Simulation summary

Calculations on a substitutional hafnium impurity at the tantalum site (next to 7 Ge and 3 Si) in Ta3Ge5Si (#5) (1 in 9) with DFT-r2SCAN yield an electronic density of states near the Fermi level (within about 0.4 eV) of 0.287 states/eV per atom.

With DFT-r2SCAN, we obtain for Ga2NAs (R3m) an electronic density of states near the Fermi level (within about 0.4 eV) of 0.093 states/eV per atom.

Calculations on CsO2 (caesium superoxide) (#139) (under -2% of biaxial strain in the (001) plane) with DFT-r2SCAN yield an electronic density of states near the Fermi level (within about 0.4 eV) of 1.465 states/eV per atom.

Calculations on a substitutional tin impurity at the antimony site (4-fold site) in In3GaAs2Sb2 (#6) (25% Sn) with PBE+D3(BJ) yield an electronic density of states near the Fermi level (within about 0.4 eV) of 0.391 states/eV per atom.